Calculated properties

r2SCAN+U+rVV10 run on Tl4CrI6 (Cccm) finished: electron m* (∥ a) = 3.4 m_e, electron mass parallel to the c-axis = 5.1 m_e, electron effective mass along [010] = 12 m_e
DFT-r2SCAN run on ZrPdZn (Cmcm, no. 63) finished: volume = 17.2 Å³/atom
r2SCAN+U shifted to the HSE06 gap run on BaCaCrF₇ (P2₁/c, no. 14) finished: direct absorption edge (α = 1 μm⁻¹) = 6.09 eV, computed onset energy in excess of the band gap Eg = 0.29 eV, direct absorption edge (α = 10 μm⁻¹) = 8.54 eV, linear absorption coefficient (direct transitions, 589 nm) = 0.00 per μm, η_max of an ideal 0.5 μm thick solar cell (direct transitions only) = 0.0 %
DFT-r2SCAN run on Sr₂Ni₁₆Al (R3m, no. 160) finished: ⟨q_Bader⟩(Sr) = 1.30 e, ⟨q_Bader⟩(Ni) = -0.28 e, ⟨q_Bader⟩(Al) = 1.92 e
r2SCAN+U run on Ra₂CuMn(P₂O₇)₂ (P1, no. 1) finished: electric field gradient Vzz at Cu = -17.5 ×10²¹ V/m², Cu quadrupolar asymmetry parameter ηQ = 0.07, magnitude of the Cu quadrupole coupling constant = 93.0 MHz, highest ν_NQR(Cu) = 46.6 MHz, electric field gradient Vzz at Mn = 7.47 ×10²¹ V/m², Mn quadrupolar asymmetry parameter ηQ = 0.20
r2SCAN+rVV10 run on LiAgSnBr₄ (Imma, no. 74) finished: ⟨q_Bader⟩(Li) = 0.90 e, ⟨q_Bader⟩(Ag) = 0.53 e, ⟨q_Bader⟩(Sn) = 1.20 e, ⟨q_Bader⟩(Br) = -0.66 e
DFT-r2SCAN run on HfZr₅ (P-62m, no. 189) finished: real permittivity ε′ at 633 nm = -1.6, imaginary part of the relative permittivity at 633 nm = 29
DFT-r2SCAN run on YPt₃Ga₃ (R-3, no. 148) finished: orbital-resolved DOS at EF for Y 4d (eV⁻¹ per Y atom) = 0.32, orbital-resolved DOS at EF for Pt 5d (eV⁻¹ per Pt atom) = 0.12, orbital-resolved DOS at EF for Ga 4s (eV⁻¹ per Ga atom) = 0.033, orbital-resolved DOS at EF for Ga 4p (eV⁻¹ per Ga atom) = 0.20
DFT-HSE06 run on MnGeOSe (P4/nmm, no. 129) finished: computed bandgap energy = 1.37 eV
r2SCAN+U run on CuCrW₂O₈ (C2/c, no. 15) finished: stiffness matrix element C44 = 76.4 GPa, stiffness matrix element C55 = 76.4 GPa, stiffness matrix element C66 = 63.3 GPa, stiffness matrix element C15 = 8.5 GPa, stiffness matrix element C25 = 5.6 GPa, stiffness matrix element C35 = 14.0 GPa
r2SCAN+rVV10 run on Cr2(NH3)6(NH2)3I3 (P63/mmc) finished: electron effective mass in the ab plane = 4.9 m_e, electron mass parallel to the c-axis = 4.8 m_e
r2SCAN+rVV10 run on Ba(SH)₂ (P-3m1, no. 164) finished: avg. Bader vol. (Ba) = 29.2 Å³, avg. Bader vol. (H) = 8.1 Å³, avg. Bader vol. (S) = 37.5 Å³
r2SCAN+rVV10 run on La₄CoC (P2/m, no. 10) finished: avg. Bader vol. (La) = 33.1 Å³, avg. Bader vol. (Co) = 23.7 Å³, avg. Bader vol. (C) = 17.8 Å³
DFT-r2SCAN run on SrHg₂O₂Cl₂ (P2₁/c, no. 14) finished: avg. Bader vol. (Sr) = 17.8 Å³, avg. Bader vol. (Hg) = 21.2 Å³, avg. Bader vol. (O) = 14.2 Å³, avg. Bader vol. (Cl) = 27.9 Å³
DFT-r2SCAN run on Ca₂ZnIn (P4/mmm, no. 123) finished: electric field gradient Vzz at Ca = -0.12 ×10²¹ V/m², Ca quadrupolar asymmetry parameter ηQ = 0.00, magnitude of the Ca quadrupole coupling constant = 0.123 MHz, highest ν_NQR(Ca) = 0.026 MHz, electric field gradient Vzz at Zn = 2.00 ×10²¹ V/m², Zn quadrupolar asymmetry parameter ηQ = 0.00
r2SCAN+rVV10 run on Sn4OSe3 (Pmn21) finished: mh* (∥ c) = 0.23 m_e, mh* along b = 0.56 m_e, hole effective mass along [100] = 1.9 m_e
DFT-r2SCAN run on La₄NiCu₃ (Pm, no. 6) finished: intensity reflection coefficient at 450 nm = 52 %, intensity reflection coefficient at 550 nm = 58 %, intensity reflection coefficient at 633 nm = 62 %, intensity reflection coefficient at 650 nm = 63 %
DFT-r2SCAN run on CaTcF6 (P312) finished: electron effective mass mn* (density of states) = 43 m_e, effective density of states at the conduction band edge at room temperature = 7.1e+21 per cm³, ΔE to next CB (same spin) = 0.00 eV, hole density-of-states effective mass = 40 m_e, Nv at room temperature = 6.4e+21 per cm³, splitting between the top valence band and the next same-spin band = 0.00 eV
r2SCAN+rVV10 run on La₃CSb (Pm-3m, no. 221) finished: computed electronic band gap Eg with SOC included = 0.00 eV
DFT-r2SCAN run on Mg₄GaGe₃ (Pmm2, no. 25) (remark: metallic, and in good metals electrons carry most of the heat) finished: B/G = 2.84, longitudinal sound velocity = 4.65 km/s, shear-wave speed cs = 2.28 km/s, vm = 2.56 km/s, Debye temp. = 282 K, κph,min = 0.70 W/mK
r2SCAN+rVV10 run on GaHCl₂ (C2/c, no. 15) finished: electron mass 2° off the a-axis = 0.62 m_e, conduction-band effective mass at 2° from the normal to the (001) plane = 3.3 m_e, electron effective mass along [010] = 9.7 m_e
DFT-HSE06 run on Cs2Li2FeO4 (P-1) finished: largest absolute integrated magnetization in any Fe atomic sphere = 3.01 μ_B, largest absolute integrated magnetization in any O atomic sphere = 0.14 μ_B
DFT-r2SCAN run on BaMgIn₂Ga (I-4m2, no. 119) finished: Im ε_inter at ħω = 3 eV = 15, Im ε_inter at ħω = 5 eV = 4.3
DFT-r2SCAN run on La8PdGa2 (C2/m) finished: elastic shear modulus = 14.8 GPa, modulus of elasticity = 39.4 GPa, negative ratio of transverse to axial strain = 0.33, crystal density = 6.68 g/cm^3, hydrostatic bulk modulus = 38.1 GPa, universal elastic anisotropy index = 0.97
r2SCAN+U run on MnAuPaO6 (P42nm) finished: E_f = -2.02 eV atom⁻¹
DFT-r2SCAN run on Sr₂AuZn₃ (Fmmm, no. 69) finished: Im ε_inter at ħω = 3 eV = 3.7, Im ε_inter at ħω = 5 eV = 4.0
DFT-r2SCAN run on Y₂NiPd₃Ge₄ (P-4m2, no. 115) finished: E_f = -0.75 eV atom⁻¹
r2SCAN+rVV10 run on Ba3Bi2 (I-42d) finished: barium 5p occupation number per atom = 6.0, VBM-referenced center of mass of the occupied Ba 5p partial DOS = -13.76 eV, bismuth 6s occupation number per atom = 1.8, VBM-referenced center of mass of the occupied Bi 6s partial DOS = -9.52 eV, bismuth 6p occupation number per atom = 4.9, VBM-referenced center of mass of the occupied Bi 6p partial DOS = -1.03 eV
DFT-r2SCAN run on Zr₂ZnAl (Cmmm, no. 65) finished: magnitude of the Zn quadrupole coupling constant = 9.69 MHz, highest ν_NQR(Zn) = 2.90 MHz, electric field gradient Vzz at Al = -2.58 ×10²¹ V/m², Al quadrupolar asymmetry parameter ηQ = 0.01, magnitude of the Al quadrupole coupling constant = 9.14 MHz, highest ν_NQR(Al) = 2.74 MHz
DFT-r2SCAN run on LaAg₃Zn₂ (Cmcm, no. 63) finished: bare plasma frequency ωpl = 3.53 eV, √⟨v_F²⟩ = 5.10 ×10⁵ m/s, electrical resistivity times electron MFP = 22.5 ×10⁻¹⁶ Ω m², ħω_p,min = 3.25 eV, ħω_p (max) = 3.89 eV, figure of merit ρλ along the optimal transport axis = 18.3 ×10⁻¹⁶ Ω m²
DFT-r2SCAN run on TiPd₆Ag (P4/mmm, no. 123) finished: Im ε_inter at ħω = 3 eV = 17, Im ε_inter at ħω = 5 eV = 5.5
DFT-HSE06 run on CaSiP₂ (P4₁2₁2, no. 92) finished: computed bandgap energy = 1.72 eV